First-principles data

## bare Ir(111), ordered monolayer of the sulfonic acid C8H18O3S (R-SO3H → RSO3* + ½ H2, R = octyl)
r2SCAN+rVV10 on rev-vdW-DF2 geometries results
remark: this kind of calculation missed its lab check
surface coverage that minimizes the energy per molecule (out of 3.93, 4.49 and 5.24): 4.49 molecules/nm²